2,3-dimethyl-1,3-butadiene adsorbed on bare Cu(111) (not dissociated, surface concentration 1.14E14 cm-2) was studied in rev-vdW-DF2, where its minimum C-Cu distance between adsorbate C and surface Cu equals 2.18 Å.